crystal	space group	theory	result
ordered In0.5Al0.5O	Cm	HISS	computed Eg 1.0 eV
Zn4CdS2Te3	Cm	Stillinger-Weber (force field)	transverse elastic wave velocity in the polycrystal 2.374 km/s; ΘD (elastic) 267.6 K